baddeleyite-type HfO₂, complex of La replacing Hf and W replacing Hf (La_Hf–W_Hf), in its lowest form at each charge by HSE06 (remark: not checked against measurements) => V_rel (q = 0) 8.8 Å³
gaseous Mo(OMe)4, name: tetramethoxomolybdenum by binary-encounter-Bethe (BEB) theory on G0W0 levels//ωB97X-D3(BJ) (remark: not checked against measurements; a ground state's spin is unsure) => Maxwellian-averaged ionization rate coefficient at an electron temperature of 2 eV 1.2e-15 m³/s, Maxwellian-averaged ionization rate coefficient at an electron temperature of 3 eV 7e-15 m³/s, Maxwellian-averaged ionization rate coefficient at an electron temperature of 5 eV 3.8e-14 m³/s, Maxwellian-averaged ionization rate coefficient at an electron temperature of 10 eV 1.8e-13 m³/s
trigonal N4 Si3 in P31c, α-Si3N4-type structure, in tension along [2-1-10], other stresses relaxed by r2SCAN (remark: on a coarse k-mesh that may miss the band edges) => E_g at σ_max(r2SCAN) 1.99 eV
hydroxylated SnO₂(110) surface of rutile carrying 4.7 terminal plus 4.7 bridging OH per nm², surface O atom (bonded to Sn, and to Si of the adsorbate; accepting an H bond from O; level with the adsorbate-free surface's top heavy atom) beside the adsorbed product of the step O-H* + Si2Cl6 → O-Si(SiCl3)Cl2* + HCl (SiCl3 = trichlorosilyl), coverage 0.78 per nm² by r²SCAN on r²SCAN+rVV10 geometries (remark: the product may have lower forms) => ground-state QTAIM charge of O -1.49 e, O Bader charge (core-hole state, incl. hole charge) -0.87 e
AlN(10-10), with one NH2 on each top Al and one H on each top N, band of the N-H stretch of weakly hydrogen-bonded NH bonded to Al and Hf (one mode per cell) at the reacting site after the step N-H* + Hf(NMe2)4 → N-Hf(NMe2)3* + HNMe2, 0.9 nm² cell by PBEsol (remark: the product may have lower forms) => harmonic frequency 3305 1/cm
bare bixbyite-type In₂O₃(111), ligand transfer O* + MoF6 → O-MoF5* + F*, which hands F to a top In atom (originally bonded to 5 O), 1.78 nm² cell by r²SCAN+rVV10 (remark: the ligand ends on another atom) => product F-In separation across the intended bond 3.92 Å, d(Mo–O) of the new bond in the product 1.77 Å
LaF₃ (0001) surface, ligand transfer F* + NbCl5 → Cl* + NbFCl4, which hands Cl to a top La atom (originally bonded to 9 F), 1.33 nm² cell by r²SCAN+rVV10 (remark: not checked against measurements) => relative energy of the most stable bound configuration found, referenced to the separated reactants -2.28 eV, reaction energy from the strongest-bound state located to the separated products 1.88 eV
cubic Sc₂O₃, N replacing O (N_O), net spin 2 μB at charge +3 and 1 μB at charge +2 by HISS (remark: one charge is never the lowest (negative U); such barriers missed their lab check, and real ones can be far lower) => classical barrier to electron trapping by the defect in charge state +3, from configuration-coordinate curves 2.50 eV, Marcus barrier height for electron trapping at the defect with charge +3 2.08 eV, ΔE_b for hole capture, q = +2 (classical, from potential energy curves along the configuration coordinate) 0.00 eV, Marcus hole-capture barrier, q = +2 0.00 eV
amorphous indium-zinc oxide (1:3 In:Zn), O atom (neighbours Zn at 1.94 Å (which has 4 O), Zn at 1.96 Å (4 O), Zn at 2.01 Å (4 O), Zn at 2.01 Å (3 O); 2.4 Å from the defect) at an O vacancy (charge 0; the missing O was bonded to 2 In and 1 Zn; nearest metals Zn at 1.2 Å, In at 1.9 Å, In at 2.1 Å, Zn at 3.2 Å and Zn at 3.4 Å) by LAK with a full core hole on r²SCAN geometries (remark: such values missed their lab check; a learned potential made the glass) => O K-edge NEXAFS onset shift referenced to the same atom without the defect 0.14 eV, O K-edge absorption centroid shift relative to the same atom without the defect -0.10 eV
wurtzite GaN in P6₃mc, complex of Mn replacing Ga and Si replacing Ga (Mn_Ga–Si_Ga), charge +1, spin 2, about Cs symmetry, nucleus: Ga with 4 N at 1.94 to 1.98 Å, 3.19 Å from the atom with the most spin by PBEsol on HSE06 geometries => ⁶⁹Ga quadrupole coupling constant 8.75 MHz, spin density integrated over the atom's Voronoi cell 0.008 electrons
diamond (C), complex of a substitutional Mg atom and interstitial C (Mg_C–Cᵢ), charge -1, spin 1/2, about Cs symmetry, nucleus: C with 4 C at 1.50 to 1.56 Å, 2.17 Å from the atom with the most spin, mean of 2 alike by r²SCAN on HSE06 geometries (remark: in a test radical the isotropic part was over 25% off the all-electron value) => ¹³C isotropic hyperfine parameter a_iso 46.8 MHz, ¹³C anisotropic hyperfine parameter b (A∥ = a + 2b) 4.15 MHz
SiH₂Cl₂/WC(0001) (W-terminated, clean), coverage 1.14 per nm², reacted: split into SiH2 (on W) and 2 × Cl (on W), 2 Si-Cl bonds opened by rev-vdW-DF2 (remark: the same calculation in r2SCAN+rVV10 missed its lab check; other products may be lower) => reactive adsorption energy from the gas (negative if exothermic) -4.43 eV